DFT results

Sc2MgCoC (space group P4/mmm) | r²SCAN | log-log slope of magnetic moment versus volume: 2.63 | bulk modulus B: 103 GPa
RaSrSe2 (space group R-3m, rhombohedral) | r2SCAN+rVV10 | average electron effective mass: 0.42 m_0
Mg14ZnSb (space group P-6m2, hexagonal) | r²SCAN | total DOS at the Fermi energy calculated with SOC: 0.34 per eV per atom
BaAl4As2O12 (space group I4/m, tetragonal) | r²SCAN | VB1–VB2 splitting: 0.29 eV
La2Cu2O2TeSe (space group P4mm) | r²SCAN | average electron effective mass: 0.58 m_0
hexagonal trinickel nitride | r²SCAN | Ni-3d N(EF) per eV per Ni atom: 0.57 | N-2p N(EF) per eV per N atom: 0.23
LiCeAgSe3 (space group P21/m, monoclinic) | r²SCAN | mh* along [101]: 0.22 m_0 | effective hole mass parallel to b: 0.80 m_0 | hole effective mass mh* at 13° to the [10−1] axis: 1.5 m_0
CaAl4O7 (monocalcium dialuminate) (space group Pmn21, orthorhombic) | r²SCAN | Vzz(Ca): -1.60 ×10²¹ V/m² | quadrupole asymmetry parameter for calcium: 0.30 | magnitude of the Ca quadrupole coupling constant: 1.58 MHz | highest Ca NQR frequency: 0.335 MHz
BiSnO2F (space group P21/m, monoclinic) | r2SCAN+SOC | VB spin splitting: 0.00 meV | valence-band spin-splitting coefficient α: 0.00 eV Å | conduction band spin-splitting energy: 0.00 meV | coefficient α of the linear-in-k spin splitting in the conduction band: 0.00 eV Å
C5H10N2O7P2 (space group P-1, triclinic) | r2SCAN+rVV10 shifted to the HSE06 gap | energy at which direct absorption first reaches 1 per micrometre: 6.17 eV | theoretical absorption threshold measured from the band-gap energy: 0.04 eV | energy at which direct absorption first reaches 10 per micrometre: 6.35 eV | absorption coefficient at 589 nm from direct transitions: 0.00 per μm | limiting efficiency of a 0.5-micrometre-thick solar cell based on the direct absorption spectrum: 0.0 %
La3Bi13Ti12O48 (space group P1) | r2SCAN shifted to the HSE06 gap | refractive index extrapolated to infinite wavelength: 2.34 | high-frequency relative permittivity: 5.47 | refractive index at 589 nm: 2.42 | long-wavelength birefringence: 0.038 | birefringence at 589 nm: 0.046 | Abbe coefficient: 24; vs measured: Bi3.25La0.75Ti3O12 (alloy): refractive index 2.49 (film, at 532 nm)
RbHg2VBr8 (space group P-1, triclinic) | r2SCAN+rVV10 shifted to the HSE06 gap | theoretical absorption threshold measured from the band-gap energy: 0.07 eV | energy at which direct absorption first reaches 10 per micrometre: 3.84 eV | absorption coefficient at 589 nm from direct transitions: 0.00 per μm | limiting efficiency of a 0.5-micrometre-thick solar cell based on the direct absorption spectrum: 4.3 %
Ta4VB6 (space group Cmmm, orthorhombic) | r²SCAN | first-neighbor distance r(B–B): 1.70 angstrom | dNN(Ta–B): 2.33 angstrom | dNN(V–B): 2.41 angstrom
Cs2VI5Cl (space group Cm, monoclinic) | r2SCAN+U+rVV10 | ρλ figure of merit along the worst transport axis: 655 ×10⁻¹⁶ Ω m² | degree of spin polarization of the current: 81 %
La3ScAl8 (space group R3m) | r²SCAN | ωp: 2.78 eV | √⟨v_F²⟩: 2.87 ×10⁵ m/s | ρλ: 20.8 ×10⁻¹⁶ Ω m² | lowest plasma frequency ωp: 2.63 eV | largest principal plasma frequency: 2.85 eV | product of resistivity and electron mean free path along the most favourable axis: 19.9 ×10⁻¹⁶ Ω m²
Cu5Ag3 (space group P4/mmm, tetragonal) | r²SCAN | average imaginary part of the interband relative permittivity (800–2500 nm): 6.6